[HSE] 4H-carborundum, substitutional S on the C site next to a vacancy on the Si sublattice, 4H polytype, charge -1, spin 1/2, on the hexagonal site of C and the quasi-cubic site of Si, about C1 symmetry, nucleus: C with 4 Si at 1.88 to 1.90 Å, 2.9 Å from the atom with the most spin: carbon-13 contact hyperfine coupling = 19.0 MHz, anisotropic ¹³C HFC A_aniso (A∥ = A_iso + 2A_aniso) = 4.23 MHz, integrated spin magnetization in the atom's Voronoi volume = 0.039 electrons, s-projected spin magnetization within the atom's PAW sphere = 0.003 electrons, site-projected net spin of p character (PAW sphere) = 0.021 electrons
[HSE] C (space group Fd-3m), Ru on C's site, charge -1, spin 1/2, about C3v symmetry, nucleus: C with 3 C at 1.49 to 1.51 Å and 1 Ru at 1.83 Å, 1.83 Å from the atom with the most spin, mean of 3 alike: carbon-13 contact hyperfine coupling = -2.84 MHz, anisotropic ¹³C HFC A_aniso (A∥ = A_iso + 2A_aniso) = 2.09 MHz, integrated spin magnetization in the atom's Voronoi volume = 0.027 electrons, site-projected net spin of p character (PAW sphere) = 0.005 electrons